We ran r²SCAN on Sr3Ca2O5 (space group P4/nmm) and found that its ΔH_f is -3.0 eV atom⁻¹.

We ran r²SCAN on BaMn3Se4 (space group P6522) and found that its maximum local magnetic moment is 4.29 Bohr magnetons, its μ_0M is 0.00 T and its FM stabilisation energy against the most favourable competing order is -123 meV per magnetic atom.

We ran r2SCAN+U on AuHfTiO5 (space group No. 65) and found that its ΔH_f is -2.7 eV atom⁻¹.

We ran r²SCAN on Fe2Pd3CuAl6 (space group No. 164) and found that its maximum local magnetic moment is 1.90 Bohr magnetons, its μ_0M is 0.00 T, its magnitude of the spin polarisation of the Fermi-level density of states is 0.00 % and its FM stabilisation energy against the most favourable competing order is -60 meV per magnetic atom.

When Pb3TiO4 (space group P4/ncc) is calculated with r2SCAN+U+rVV10, the theoretical band gap E_g is 0.0 eV.

We ran r²SCAN on V3Fe3Sn4 (space group No. 8) and found that its ΔH_f is 0.0 eV atom⁻¹.

When ZrTi2C3 (space group No. 164) is calculated with r²SCAN, the B_0 is 247 GPa.

When hexagonal MnInO3 (space group No. 185) is calculated with r2SCAN+U, the crystallographic density D_x is 6.24 g/cc and the ΔE vs. competing phases is 0 meV atom⁻¹.

We ran r²SCAN on InSn3Sb (space group No. 12) and found that its V/N is 36 Å^3/atom.

We ran r²SCAN on Ba2PdMoTe4 (space group No. 11) and found that its theoretical band gap E_g is 0.0 eV.

We ran r2SCAN+U on Na2Cu2F7 (space group No. 74) and found that its crystallographic density D_x is 3.83 g/cc and its ΔE vs. competing phases is -7 meV atom⁻¹.

We ran r²SCAN on ScCuSn (space group F-43m) and found that its ΔE (ZrBeSi-type phase − this phase) is 105 meV atom⁻¹.

We ran r²SCAN on MnCo2Cu2Be2Ga (space group P4/mmm) and found that its V/N is 11 Å^3/atom.

When Mn2CoZn (space group No. 123) is calculated with r²SCAN, the FM stabilisation energy against the most favourable competing order is -15 meV per magnetic atom.

When Cs2SrCdI6 (space group No. 87) is calculated with r2SCAN+rVV10, the ΔH_f is -1.5 eV atom⁻¹.

We ran HSE on Mn2SiO6 (space group No. 60) and found that its V/N is 9 Å^3/atom.

When Co2PtS3 (space group P-4m2) is calculated with r2SCAN+rVV10, the magnetization M is 0.0 μB/atom.

We ran HSE on Al6TaV3O16 (space group P1) and found that its ΔH_f is -3.0 eV atom⁻¹.

We ran r²SCAN on ZnBe2Si3N6 (space group No. 5) and found that its B_0 is 229 GPa.

When Cs2HgS (space group No. 225) is calculated with AFQMC on cohesion (against r2SCAN+rVV10), the AFQMC correction to E_coh is -0.13 eV atom⁻¹.

We ran r2SCAN+DMFT at 600 K with a fixed double counting, paramagnetic on Ca3Y7Co9RuC10 (space group No. 3) (double counting: fixed, bands: r2scan, kelvin: 600) and found that its DMFT bandgap E_g in the PM phase is 0.0 eV, its maximum persistent local magnetic moment along one axis in the paramagnetic state (DMFT) is 0.65 Bohr magnetons and its largest instantaneous local magnetic moment along one axis from DMFT is 1.49 Bohr magnetons.

When ScInN (space group P-3m1) is calculated with r²SCAN, the ΔH_f is -1.1 eV atom⁻¹.

When V4HO4(PO4) (space group No. 85) is calculated with r2SCAN+U, the theoretical smallest direct gap is 1.23 eV.

We ran r²SCAN on the (001) surface of K5Ag6TbCu2F32 (space group No. 3) and found that its γ_surf is 0.9 J m-2.

We ran r2SCAN+rVV10 on Ru2SO6 (space group P-1) and found that its maximum local magnetic moment is 0.75 Bohr magnetons, its μ_0M is 0.01 T and its magnitude of the spin polarisation of the Fermi-level density of states is 8 %.

We ran r²SCAN on Mn3Co2Ge5 (space group No. 11) and found that its V/N is 16 Å^3/atom.

We ran r2SCAN+DMFT at 600 K with a fixed double counting on Pd3Ge (space group No. 140) and found that its relative DMFT spectral weight of the magnetic ions at the poorer gap edge (taken as 0 for no gap or a gap set by a wide band) is 0.00 %.

When Zr4IrSi4 (space group No. 12) is calculated with the RPA on formation and cohesion (on r2SCAN's orbitals), the cohesive energy in the random-phase approximation is 6.42 eV atom⁻¹.

We ran r2SCAN+DMFT at 600 K with a fixed double counting on CoPd5Ge2Si (space group No. 38) (double counting: fixed, bands: r2scan, kelvin: 600) and found that its relative DMFT spectral weight of the magnetic ions at the poorer gap edge (taken as 0 for no gap or a gap set by a wide band) is 0.00 %.

When Sr2HgSn (space group Fm-3m) is calculated with r2SCAN+rVV10, the B_0 is 35 GPa.

We ran r2SCAN with spin-orbit coupling in second variation on CrPoI (space group P21/m) and found that its r2SCAN m_orb at the site with the largest local moment is 0.058 Bohr magnetons.

We ran the RPA on the spins' coupling (on r2SCAN+U's orbitals) on Cs2NiFeO4 (space group P-1) and found that its E_AFM − E_FM (RPA) is -369 meV per magnetic atom.